Computed values

amorphous InGaZnO4, O atom (bonded to 1 In, 1 Ga and 2 Zn; 2.80 Å from the defect) at interstitial H (charge -1; as a hydroxyl; nearest metals Ga at 2.3 Å, Ga at 2.4 Å, Ga at 2.7 Å, Zn at 2.7 Å and Zn at 2.7 Å) by LAK on r²SCAN geometries (remark: such values missed their lab check; a learned potential made the glass; the structure isn't a minimum in HSE06; it may ionize in a larger cell; metals trap two of the electrons, and in HSE06 such forms are almost never as stable as charge +1; includes a lasting rearrangement of the glass) → oxygen-17 quadrupolar coupling C_Q -2.25 MHz
gas-phase EI fragmentation pathway CFClBrI + e⁻ → CClBrI + F⁺ + 2e⁻ by CCSD(T)//ωB97X-D3(BJ) → 0 K thermochemical threshold energy 21.69 eV
amorphous-like RuO2 layer on Ru(0001) with 3.8 surface OH per nm² (modelling Ru's native oxide), reaction O-H* + HfCl4 → O-HfCl3* + HCl at a full inhibitor layer of acetic acid (bound by AcOH + OH* → C2H3O2* + H2O; 3.8 per nm²), less one molecule per cell,, A = 1.57 nm² per cell by optB88-vdW//r²SCAN+rVV10 (remark: not checked against measurements; from a constrained structure, not a true saddle; its electronic state is in doubt; one patch of a glass that a learned potential made; the reference layer relaxed to a lower form; the true top may be higher) → energy of the transition state with respect to the separated reactants -1.17 eV, barrier height measured from the adsorbed state 0.53 eV, ΔETS, inhibited minus uninhibited surface, each at its best site -0.28 eV
amorphous mixed oxide of indium, gallium and zinc in the atomic proportions 10:1:1, O atom (bonded to 4 In; 2.66 Å from the defect) (the lower in coupling of 2 such) at an O vacancy holding one H (charge -1; as H on metal; the missing O was bonded to 4 In; nearest metals In at 1.7 Å, In at 1.9 Å, In at 2.2 Å, In at 3.1 Å and In at 3.7 Å) by LAK on r²SCAN geometries (remark: such values missed their lab check; a learned potential made the glass; it may ionize in a larger cell; metals trap two of the electrons, and in HSE06 such forms are almost never as stable as charge +1; the sign means little, as η is near 1) → oxygen-17 quadrupolar coupling C_Q 1.78 MHz
formation of [Zn(H2NSO3)(H2O)5]⁺ from [Zn(H2O)6]²⁺ and H2NSO3⁻ with release of H2O in aqueous solution, ligand, in any protonation state: sulfamate by ωB97M-V/SMD//B3LYP-D4 with 12 explicit outer waters (remark: this method missed its lab check; the method's mean absolute error on like measurements is 1.8 log units; a structure keeps a stray imaginary mode) → log10 of the stability constant at 25 °C 1.7, standard reaction Gibbs energy at 25 °C -9.7 kJ/mol
gas-phase reaction Al(CH3CH(CH3)O)(CH3)2 + Si(O)(OSiH3)2 → Al(OSi(CH3)(OSiH3)2)(CH3CH(CH3)O)(CH3), second reactant: a molecular model of a silanone, which is an Si=O; surface modeled: silica by ωB97M-V//ωB97X-D3(BJ) (remark: not checked against measurements; the new group bends back onto the metal, which a surface may not allow) → H(products) − H(reactants) at 298 K -371.9 kJ/mol, ΔG_rxn (100 °C, 1 bar) -282.2 kJ/mol, ΔG_rxn (200 °C, 1 bar) -259.2 kJ/mol, ΔG_rxn (300 °C, 1 bar) -236.5 kJ/mol, ΔG_rxn (400 °C, 1 bar) -214.1 kJ/mol
amorphous In-Ga-Zn oxide (In:Ga:Zn = 1:1:2), H atom (neighbours Zn at 1.58 Å (which has 3 O), In at 2.14 Å (5 O); nearest O at 2.38 and 2.67 Å) at an O vacancy holding one H (charge -1; as H on metal; the missing O was bonded to 1 In and 2 Zn; nearest metals Zn at 1.6 Å, Zn at 1.9 Å, In at 2.0 Å, Zn at 3.0 Å and Zn at 3.1 Å) by HSE06 on r²SCAN geometries (remark: such values missed their lab check, which had only other elements; a learned potential made the glass; it may ionize in a larger cell; metals trap two of the electrons, and in HSE06 such forms are almost never as stable as charge +1) → ²H quadrupole coupling constant C_Q 0.076 MHz, quadrupolar asymmetry 0.07
amorphous InZnO_x (In/Zn = 5/1), H atom (neighbours Zn at 1.73 Å (which has 3 O), In at 1.95 Å (5 O); nearest O at 2.72 and 2.74 Å) at an O vacancy holding two H (charge +2; as one H on metal and a hydroxyl; the missing O was bonded to 4 In and 1 Zn; nearest metals Zn at 2.0 Å, In at 2.3 Å, In at 2.6 Å, In at 2.7 Å and In at 2.8 Å) by LAK on r²SCAN geometries (remark: such values missed their lab check, which had only other elements; a learned potential made the glass) → ²H quadrupole coupling constant C_Q 0.045 MHz, quadrupolar asymmetry 0.61
(2×1)-reconstructed Si(100) surface with one Si–OH and one Si–H per dimer, all Si–OH on the same side of the row, surface Si atom (bonded to H and 2 Si, and to Cl of the adsorbate; 1.5 Å below the adsorbate-free surface's top heavy atom) beside reacted Cl2 (split into 2 × Cl (on Si)), adsorbed at an areal density of 0.85/nm² by r²SCAN ΔSCF on r²SCAN+rVV10 geometries (remark: other products may be lower) → binding energy Eb of the silicon 2p3/2 level with respect to the vacuum level of the surface without adsorbates (calibrated to one measured line) 104.73 eV, Si 2p3/2 relative binding energy (substrate line set to zero) 1.16 eV, Si 2p3/2 CLS in the initial-state approximation, relative to the substrate peak 0.75 eV, Si 2p3/2 XPS shift due to final-state effects, measured from the substrate's own peak 0.41 eV
second transition state in the aqueous cleavage of the Si-Si bond of Si(OH)-Si across the dimer of a nine-atom cage cut from Si(100) and capped with H (a cluster model of silicon) by water, 3 further explicit waters, in pure water, direct path with no adduct; at this point: 2 H transfers by B3LYP-D4/C-PCM → r(Si–Si_leaving) 3.983 Å, modulus of the imaginary frequency ωi 1078 cm-1
bromellite (BeO), point defect Mg(Be), BTE-RTA, T = 300 K, q = -2, n_def = 1e20 cm⁻³, carrier-phonon scattering not included by PBEsol (partly with r²SCAN force constants) + T-matrix and Boltzmann transport (remark: the same calculation in r2SCAN missed its lab check on dopants that give free carriers; the defect's scattering is probably a little low) → phonon frequency at 50% cumulative lattice thermal conductivity 9.3 THz, MFP below which phonons contribute 50% of the lattice thermal conductivity 23 nm
alpha-quartz GeO2 (P3121), interstitial Cu diffusion, path: the lowest for long-range travel along one line, charge +1 by PBEsol (remark: not checked against measurements) → lowest principal value of the elastic dipole difference, saddle point minus orientation-averaged ground state (positive = expansive) -1.1 eV, second-largest eigenvalue of the migration dipole tensor P_sad − ⟨Pgs⟩, ground state averaged over its orientations, positive sign for dilation 0.4 eV, largest eigenvalue of ΔPij = Pij(saddle) − ⟨Pij(ground state)⟩ averaged over orientations (positive for lattice expansion) 1.9 eV
an O vacancy with added F near the interface of amorphous Al2O3 on amorphous InGaZn4O7, 2.2 Å into the amorphous InGaZn4O7 from interface 1 by r²SCAN (remark: one site in one model; a lower structure may be missing; not checked against measurements) → energy change on passivation, atoms exchanged with F2 molecules, Fermi level at midgap of amorphous InGaZn4O7 (negative if exothermic) -4.81 eV, ΔE of the reaction defect + HF → passivated defect + 1/2 H2 at EF = midgap of amorphous InGaZn4O7 (ΔE < 0 exothermic) -1.99 eV
sulfur substituted for aluminum at the (112)[1-10] symmetrical tilt grain boundary in theta-CuAl2, area per solute atom of 0.83 nm² by r²SCAN (remark: not checked against measurements; the fracture surfaces are metastable) → change in ideal work of separation per segregant atom, Rice-Wang thermodynamic model, segregant at its most favourable site on either fracture surface (negative if embrittling) -1.76 eV, change in the Griffith work of interfacial separation due to the solute (most stable site on either fracture surface) -0.34 J/m², ΔE_seg,surf vs substitutional site in bulk CuAl2, most stable site on either fracture surface, negative if bound -2.19 eV
amorphous mixed oxide of indium, gallium and zinc in the atomic proportions 3:2:1, In atom (with a share of the trapped electrons; neighbours O at 2.11, 2.15 and 2.20 Å; nearest metal In at 2.80 Å; 2.22 Å from the defect) at an O vacancy holding one H (charge -1; as H on metal; the missing O was bonded to 2 In and 2 Ga; nearest metals Ga at 2.0 Å, In at 2.1 Å, In at 2.2 Å, Ga at 2.2 Å and In at 3.5 Å) by HSE06 ΔSCF on r²SCAN geometries (remark: not checked against measurements; a learned potential made the glass; metals trap two of the electrons, and in HSE06 such forms are almost never as stable as charge +1; without the cell's charged background, about 0.2 eV higher per unit of positive charge) → In 3d binding energy relative to the average for indium in the defect-free film -0.47 eV
oxygen vacancy in 2:1:2 amorphous In-Ga-Zn oxide (In:Ga:Zn cation ratio), mean of 3 O sites, each with 2 In + 2 Zn nearest neighbours by HSE06 (remark: a learned potential made the glass; probably too shallow; leaves out levels buried in the valence band; some of its traps are shallow in r2SCAN, and may ionise in a larger cell) → occupied Kohn–Sham defect level relative to the CBM, q = 0 -0.86 eV
rearranged NH2- and NH-terminated amorphous Si3N4 surface at an adsorbed HF coverage of 0.9 nm⁻², reaction HF(g) → HF(surface, split or whole), surface area of 1.16 nm² per cell by rev-vdW-DF2//r²SCAN+rVV10 (remark: not checked against measurements; a rebuilt layer, which a real surface needn't reach; its edge-sharing tetrahedra may be unusually reactive; one patch of a glass that a learned potential made) → mean ΔE_rxn from zero up to this coverage -2.72 eV
polar orthorhombic (Pca21) HfO2 with Sc on 6.25% of the cation sites and Nb on 6.25% of the cation sites, stress-free, one quasi-random Hf28Sc2Nb2O64 cell, uniform polarization reversal through the tetragonal structure by r²SCAN+rVV10 → cell volume per cation at the saddle point 33.14 Å^3, computed VBM–CBM gap (at the transition state) 3.74 eV
amorphous In-Ga-Zn oxide (In:Ga:Zn = 5:1:3), O atom (bonded to 4 In; 3.70 Å from the defect) at interstitial H (charge +1; as a hydroxyl; nearest metals Zn at 2.4 Å, In at 2.6 Å, Ga at 2.6 Å, In at 2.8 Å and In at 3.1 Å) by HSE06 on r²SCAN geometries (remark: such values missed their lab check; a learned potential made the glass) → oxygen-17 quadrupolar coupling C_Q -0.54 MHz
the second transition state in the aqueous cleavage of the Si-O bond of SiF-O at a corner of the cage Si4O6, whose other corners bear H (a cluster model of SiO2) by water, 3 further explicit waters, in pure water, associative path; at this point: H transfer by B3LYP-D4/C-PCM → Si-O bond distance (bond to the leaving group) 1.684 Å, modulus of the imaginary frequency ωi 490 cm-1
NbSi2 (P6422), (10-12) surface, outer planes as cut: NbSi/Nb/NbSi/Si at depths of 0.0/0.5/0.9/1.3 Å by RPBE//rev-vdW-DF2 (remark: not checked against measurements) → surface energy σ (at mid-range chemical potentials) 2.55 J/m²
Langmuir–Hinshelwood step N2H4* + F* → NH2NH* + HF* on the (111) surface of Ir precovered with 11.6 F per nm², in-plane cell area 1.03 nm² by rev-vdW-DF2 (remark: this method missed its lab check on clean surfaces' barriers) → ETS(covered) − ETS(clean), both relative to the gas phase -1.71 eV
atomic F adsorbed on Si-terminated tetragonal WSi2(112) by r²SCAN+rVV10//rev-vdW-DF2 (remark: the same calculation in rev-vdW-DF2 missed its lab check on binding energies) → ΔG_ads (harmonic approximation, 200 °C, 10 Pa) -4.59 eV, ΔG_ads (harmonic approximation, 300 °C, 10 Pa) -4.38 eV, ΔG_ads (harmonic approximation, 400 °C, 10 Pa) -4.17 eV
an O vacancy holding one H in amorphous In-Ga-Zn oxide (In:Ga:Zn = 2:1:1), charge -1, with H bonded to Zn at 1.64 Å, Zn at 1.73 Å, and 2.67 Å from the nearest O by r²SCAN (remark: a learned potential made the glass; this method's wavenumbers just missed their lab check) → maximum harmonic vibrational wavenumber of H 1691 cm-1, net atomic charge of H from Bader analysis -0.47 e
unmodified HfO2(-111) in the monoclinic phase, ordered monolayer of the thiol C4H10S (R-SH → RS* + H*, R = butyl, H* on a surface anion), 2.29 molecules/nm², 1 per cell by rev-vdW-DF2 (remark: this kind of calculation missed its lab check; such changes were mostly too negative) → change in work function after coating, taken as the vacuum-level step with band bending neglected -0.79 eV
polar orthorhombic (Pca21) Hf0.5Zr0.5O2 with Sc on 6.25% of the cation sites and compensating vacancies on 1.56% of the O sites, (111) film, -2% biaxial strain, Hf15Zr15Sc2O63 SQS cell, homogeneous polarization switching via Pbcm with O crossing the cation planes by r²SCAN+rVV10 → mean distance moved by the anions relative to the cations 0.678 Å, anion effective charge Z_eff averaged over its displacement -2.01 e
ordered In0.75Al0.25As (P-43m), point defect Si(i), alloy with ordered site occupancies by r²SCAN+rVV10 with HSE06 band edges (remark: a lower state may be missing; the guest may have taken a host atom's site; an unsure finite-size correction) → zero-phonon line for electron capture in charge state +4 0.59 eV, structural relaxation energy after a defect of charge +4 captures an electron 0.04 eV, PL FWHM (300 K, electron capture, initial charge +4) 0.11 eV
XeF⁺ + F + 2e⁻ channel in electron ionization of gaseous XeF2 by r²SCAN-D4//ωB97X-D3(BJ) (remark: not checked against measurements) → 0 K thermochemical threshold energy 13.05 eV
the reactant complex of the gas-phase oxidative addition Ru(dmbd)(CO)2 + H2O → RuH(dmbd)(OH)(CO)2, singlet; dmbd: 2,3-dimethylbutadiene by ωB97X-D3(BJ) → S − ΣS(free reactants) at 298 K, 1 bar -139.2 J/(mol K), sum of Hirshfeld charges on the atoms of the first reactant -0.17 e
C (Fd-3m), ordered N-for-C substitution (1 per 16 C sites), R3m C15N cell, zero net charge, (111)[11-2] shear deformation with all other strains free to relax by r²SCAN (remark: not checked against measurements; the pure host may fail in another way; the cell distorts with no load, and only one orientation of that was followed; earlier instabilities weren't tested) → relative change in ideal shear strength τ_max vs. the pure host -64.6 %
gaseous RuF4⁻, quartet, anion of: ruthenium tetrafluoride by ωB97X-D3(BJ) → ZPVE 0.209 eV, harmonic frequency of the softest vibrational mode 98 cm-1, highest harmonic vibrational frequency 614 cm-1
gaseous SnFBr3⁺, doublet, cation of: tribromofluorotin by ωB97X-D3(BJ) → lowest Hirshfeld spin population on a single Br atom -0.01, maximum Hirshfeld net spin (α − β) at any one bromine centre 0.50